First-principles data

- low-density a-InGaZnO4 (ρ = 5.53 g/cm³), O atom (bonded to 1 In, 1 Ga and 1 Zn; 3.77 Å from the defect) at an O vacancy holding one H (charge -1; as H on metal; the missing O was bonded to 2 In, 1 Ga and 1 Zn; nearest metals Zn at 1.9 Å, Ga at 2.0 Å, In at 2.6 Å, In at 2.8 Å and Ga at 3.2 Å): r²SCAN (remark: not checked against measurements; a learned potential made the glass; metals trap two of the electrons, and in HSE06 such forms are almost never as stable as charge +1; without the cell's charged background, about 0.2 eV higher per unit of positive charge; with the core hole its sign may differ) initial-state O 1s core-level shift (CLS) from the mean O binding energy in the defect-free film -0.21 eV, defect-induced initial-state shift in the O 1s binding energy of the same atom -0.03 eV